Computed values

* gaseous SnCl3(OtBu), name: (tert-butoxo)trichlorotin: ωB97M-V//ωB97X-D3(BJ) O 2p character of the orbital vacated on vertical ionization 63 %, C 2p character of the orbital vacated on vertical ionization 24 %, Cl 3p character of the orbital vacated on vertical ionization 4 %, H 1s character of the orbital vacated on vertical ionization 4 %, hole-orbital RMS radius (vertical ionisation) 1.6 Å
* a free-standing (011) film of 3 cation layers cut from antipolar orthorhombic (Pbca) Hf0.5Zr0.5O2, indexed on a 10.0 × 5.2 × 5.1 Å cell, Hf and Zr in alternate planes, bare: r2SCAN+rVV10 (remark: not checked against measurements; the film left that phase as it relaxed, and what it became depends on the search) cation layer 1–2 spacing (numbering from the higher-E_vac side) 1.476 Å, cation layer 2–3 spacing (numbering from the higher-E_vac side) 1.800 Å
* alpha-quartz SiO2 (P3221), interstitial O next to interstitial O, charge -1, spin 1/2, about C1 symmetry, nucleus: Si with 4 O at 1.59 to 1.63 Å, 3.21 Å from the atom with the most spin: HSE06 hybrid DFT spin density integrated over the atom's Voronoi cell 0.000 electrons
* ZrCl4 adsorbed on an isolated graphene sheet, molecular adsorption, coverage 0.77 nm⁻²: RPBE-D3//r2SCAN+rVV10 (remark: not checked against measurements) adsorption energy, negative when adsorption is favourable -0.42 eV
* hydrolytic Sn–N bond scission by H2O in aqueous solution (oxidised tin nitride surface modelled as a Sn(OH)3-NHSn(OH)3 cluster), hydrolysis pathway, in pure water, 3 extra water molecules treated explicitly: LC-ωPBE-D3(BJ)/SMD//B3LYP-D4 (remark: this method missed its lab check; the change with temperature is unreliable; the metal has fewer neighbors than in many solids, so may react far more easily than its film; the metal may hold too few waters; ωB97M-V's barriers on metals are below measured ones; forms with a further bridge, which can be much lower, were left out) log₁₀(k_TST/s⁻¹) per bond (pure H₂O, 80 °C) 5.0, log₁₀(k_TST/s⁻¹) per bond (pure H₂O, 160 °C) 6.6
* otherwise clean Si(001)-2×1, reaction SiH2CH3* → SiH2* + CH3* (decomposition of an adsorbed fragment; the group's CH3 moves to a surface Si atom that is bonded to its site, and its Si atom bonds to a surface Si atom that is bonded to its site) at neighbouring atoms of two dimers in one row (Si-SiH2CH3 and Si-H), 2.36 nm² cell: rev-vdW-DF2//r2SCAN+rVV10 (remark: not checked against measurements; a bare dimer is flat rather than buckled in some state) ΔrE -0.12 eV, reaction energy to the product, at the best site found -0.69 eV
* Si DB backed by three Si atoms near the Si(001)/HfO2 interface, 0.7 Å into the Si from interface 2, the lower (001) face of Si against HfO2, total charge 0, reaction: Si• + HCl → Si-Cl + H: HISS (remark: one path at one site in one model; the bonds that change differ from those named; the released atom ends up bonded, not free; an end point may not be fully relaxed; the products have a lower arrangement; not checked against measurements) reverse barrier 1.25 eV, reaction energy (negative = exothermic) -1.06 eV
* Ir (Fm-3m), free-standing wire, 1.23 nm across and running along [100],, 32-atom repeat unit, axial transport at 300 K: RPBE on rescaled r2SCAN geometries (remark: not checked against measurements) ballistic conductance Gb 15.5 G₀, ballistic Landauer conductance per cross-sectional area G/A 0.991 ×10¹⁵ S/m², ballistic conductance per area normalized to the bulk value 0.493, fraction of bulk conductivity at the same constant scattering time 0.224
* free pair of neutral manganese and platinum atoms, lowest-lying state found, unrestricted orbitals: scalar-relativistic PBE0 (remark: unlike r2SCAN's) net number of unpaired spins at a separation of 1.4 Å 3
* gas-phase ion-pair formation e⁻ + Mo(PMe3) → Mo⁻ + PMe3⁺ + e⁻: ωB97M-V//ωB97X-D3(BJ) (remark: not checked against measurements; a ground state's spin is unsure) 0 K thermochemical limit for the reaction 7.56 eV
* amorphous InGaZnO4 of low density (5.24 g/cm³), O atom (bonded to 1 In, 1 Ga and 2 Zn; 2.66 Å from the defect) at an O vacancy holding one H (charge +1; as H on metal; the missing O was bonded to 2 Ga and 1 Zn; nearest metals Ga at 1.7 Å, Zn at 1.8 Å, Ga at 2.8 Å, Zn at 3.4 Å and Ga at 3.7 Å): HSE06 on r2SCAN geometries (remark: such values missed their lab check; a learned potential made the glass; the structure isn't a minimum in HSE06; includes a lasting rearrangement of the glass) ¹⁷O QCC (C_Q) 2.95 MHz
* AlH3* on Al-terminated θ-CuAl2(001): detailed balance with unit sticking on RPBE//rev-vdW-DF2 (remark: the same calculation in rev-vdW-DF2 missed its lab check on binding energies) log10(k_des/s⁻¹) at 200 °C 0.9, log10(k_des/s⁻¹) at 300 °C 3.7, log10(k_des/s⁻¹) at 400 °C 5.6
* gaseous AlH2Cl: ωB97X-D3(BJ) μ 1.30 D
* CH3CH/Mo(111): rev-vdW-DF2 net Bader charge of the adsorbate -0.75 e, work function shift on adsorption at 1 adsorbate per 1.2 nm² -0.13 eV, top harmonic vibrational frequency of the adsorbed species 2934 1/cm
* O-precovered Ru(0001) (0.25 ML, hcp sites, 2×2), Hf atom (in Cl3Hf; bonded to 3 Cl, and to O and Ru of the surface) of the adsorbed product of the step HfCl4 → HfCl3* + Cl*, areal coverage of 0.99 per square nanometer: r2SCAN ΔSCF on r2SCAN+rVV10 geometries (remark: not checked against measurements; the product may have lower forms; less sure for a transition metal in a compound) ΔBE(Hf 4f7/2) vs. Hf bonded to 4 Cl in gas-phase HfCl4, after adding the work function Φ of the adsorbate-free surface -3.44 eV, hafnium 4f7/2 chemical shift (initial-state part, relative to hafnium bonded to 4 Cl in HfCl4 vapour, after adding the work function of the surface without adsorbates) -0.69 eV, relaxation contribution to the Hf 4f7/2 chemical shift relative to Hf bonded to 4 Cl in the free HfCl4 molecule, after addition of the adsorbate-free substrate's work function -2.75 eV
* aqueous conversion of [In(C2H7NO)2(H2O)2]³⁺ (distorted octahedral, singlet, ligand bound by 2 alcohol OH and 2 amine N, protonated at coordinated alcohol O ×2) to [In(C2H7NO)(C2H8NO)(OH)(H2O)3]³⁺ (octahedral, singlet, ligand bound by 1 alcohol OH and 1 amine N, protonated at alcohol O, amine N and coordinated alcohol O), balanced by liquid water; ligand, in any protonation state: ethanolamine: ωB97M-V/SMD//B3LYP-D4 with no outer waters (remark: not checked against measurements) standard ΔG at 25 °C 25.1 kJ/mol
* gas-phase dissociative electron attachment e⁻ + AlH2(iPr) → AlH(iPr)⁻ + H: r2SCAN-D4//ωB97X-D3(BJ) (remark: not checked against measurements) 0 K thermochemical limit for the reaction 2.49 eV
* wurtzite GaN (P63mc), Pb on Ga's site, net spin 0 μB at charge +1 and 1 μB at charge 0: DD-r2SCAN (remark: such barriers missed their lab check, and real ones can be far lower) Marcus electron-capture barrier, q = +1 0.00 eV, classical barrier for hole capture at charge state 0 (configuration-coordinate diagram) 1.74 eV, ΔEb for h⁺ capture (Marcus), initial charge state 0 1.73 eV
* gas-phase dissociative ionization e⁻ + Rh(allyl)(CO)3 → Rh(allyl)(CO)2 + CO⁺ + 2 e⁻: B2GP-PLYP-D3(BJ)//ωB97X-D3(BJ) (remark: not checked against measurements) 0 K thermochemical limit for the reaction 14.63 eV
* homogeneous gas-phase protolytic reaction between Pt(CH2CHCH2)2 and HCOOH producing Pt(CH2CHCH2)(HCOO) and CH3CHCH2: r2SCAN-D4//ωB97X-D3(BJ) (remark: the same calculation in ωB97M-V missed its lab check on transition metals' reaction enthalpies) molar reaction enthalpy ΔrH at T = 298 K -7.4 kJ/mol
* free pair of neutral chlorine and rhodium atoms, lowest state found, E(AB) − E(A) − E(B): scalar-relativistic LDA (remark: not checked against measurements) interatomic potential at 0.25 Å 8170.9 eV, interatomic potential at 0.3 Å 5413.1 eV, interatomic potential at 0.35 Å 3756.7 eV, interatomic potential at 0.4 Å 2614.9 eV, interatomic potential at 0.45 Å 1868.8 eV, interatomic potential at 0.5 Å 1372.5 eV
* electron-attachment-induced cleavage of vapor-phase IrHCl3 into neutral IrCl3 and the atomic hydrogen anion: B2GP-PLYP-D3(BJ)//ωB97X-D3(BJ) (remark: not checked against measurements) 0 K thermochemical limit for the reaction 2.13 eV
* amorphous Ga2O3, Ga atom (neighbours O at 1.84, 1.89, 1.92 and 2.11 Å; H at 1.71 Å; nearest metal Ga at 2.90 Å; 1.71 Å from the defect) at an O vacancy holding one H (charge 0; as H on metal; the missing O was bonded to 4 Ga; nearest metals Ga at 1.6 Å, Ga at 2.0 Å, Ga at 2.2 Å, Ga at 2.2 Å and Ga at 3.3 Å): r2SCAN meta-GGA (remark: not checked against measurements; a learned potential made the glass; it may ionize in a larger cell; this method's Ga and In couplings were 30 to 70% too small in two measured radicals; the isotropic part lacks core polarization; this form is never the stable one in HSE06) isotropic hyperfine coupling a_iso of gallium-69 487 MHz, smallest-magnitude principal value of the ⁶⁹Ga hyperfine tensor 466 MHz, ⁶⁹Ga HFC tensor principal value of intermediate magnitude 467 MHz, principal value of A(⁶⁹Ga) with the largest magnitude 526 MHz
* amorphous In-Ga-Zn oxide (In:Ga:Zn = 2:1:1), O atom (of a hydroxyl; neighbours In at 2.20 Å (which has 5 O), Zn at 2.27 Å (4 O), In at 2.49 Å (6 O); H at 0.977 Å; 0.98 Å from the defect) at interstitial H (charge +1; as a hydroxyl; nearest metals Zn at 2.6 Å, In at 2.6 Å, In at 2.6 Å, Zn at 3.0 Å and Ga at 3.0 Å): HSE06 on r2SCAN geometries (remark: such values missed their lab check; a learned potential made the glass; the sign means little, as η is near 1) ¹⁷O QCC (C_Q) 5.86 MHz, electric field gradient asymmetry parameter 0.87
* substitutional defect Cl_O in an unsupported SnO sheet one monolayer thick: HSE06 hybrid DFT (remark: the same atoms are lower as another defect; such sites, shapes and spins missed their lab check) total magnetic moment (spin only) in charge state +1 0.0 Bohr magnetons, shortest Cl–Sn interatomic distance at charge +1 2.57 Å, h_Cl above the outer atomic plane (q = +1) 0.55 Å, Bader charge of Cl for the defect in charge state +1 -0.70 e, total magnetic moment (spin only) in charge state 0 1 Bohr magnetons, shortest Cl–Sn interatomic distance at charge 0 2.59 Å
* gaseous Zr(MeCp)2, name: bis(methylcyclopentadienyl)zirconium: B2GP-PLYP-D3(BJ)//ωB97X-D3(BJ) (remark: the singlet is spin-contaminated, so the true gap is probably about twice this) singlet energy relative to the triplet (without ZPE) 0.10 eV
* cubic GaAs, V_Ga-V_As complex, charge -1, spin 1/2, about Cs symmetry, nucleus: As with 4 Ga at 2.45 to 2.46 Å, 6.22 Å from the atom with the most spin: DD-PBE0 on HSE06 geometries (remark: this charge is never the stable one) ⁷⁵As nuclear quadrupole coupling constant -3.80 MHz, spin density integrated over the atom's Voronoi cell 0.015 electrons
* cyclo[BBB]* ring opening to BBB* over Rh(111): r2SCAN+rVV10//rev-vdW-DF2 (remark: the same calculation in rev-vdW-DF2 missed its lab check; the saddle has no imaginary mode on a rigid slab; the slab's lower magnetic state isn't used) barrier height from the adsorbed reactant to the transition state 0.00 eV
* In-Ga-Zn oxide (amorphous, 10:1:1 metal atomic ratio), O atom (neighbours Ga at 1.88 Å (which has 4 O), In at 2.14 Å (6 O), In at 2.22 Å (5 O), In at 2.24 Å (6 O)), undefected host, quenched structure no. 1, broadening width 1 eV, energies corrected to reproduce the experimental peak in ZnO: r2SCAN with a full core hole (remark: not checked against measurements; a learned potential made the glass) O K-edge σ_abs at peak 1 of 2 1.21 Mb, maximum cross-section σ_max of O K-edge absorption peak 2 of 2 0.85 Mb
* EtI adsorbed on bare Co(0001), molecular adsorption, coverage 1.19 nm⁻²: vdW-DF2 (remark: the same calculation in r2SCAN+rVV10 missed its lab check; at best metastable, as a reacted form is lower in r2SCAN+rVV10) adsorption energy, negative when adsorption is favourable -0.55 eV
* the gas-phase ion-pair formation e⁻ + TeH(iPr) → TeH⁻ + iPr⁺ + e⁻: B2GP-PLYP-D3(BJ)//ωB97X-D3(BJ) (remark: not checked against measurements) 0 K thermochemical limit for the reaction 7.42 eV
* Re at the coincidence interface of Mo(110) with Si-terminated 3C-SiC(111), one solute atom per 0.84 nm², matched at 6:5 surface cells, rotated by 19.5°, SiC strained by 2.3% and 0.2%: DFT (PBEsol) (remark: the same calculation in r2SCAN missed its lab check; an idealized interface, with no sites tried inside the SiC; includes a transfer of charge that parted faces wouldn't have) Δ(2γ_int) per solute atom in the Rice-Wang model, solute on the SiC fracture surface (negative = embrittling) 1.95 eV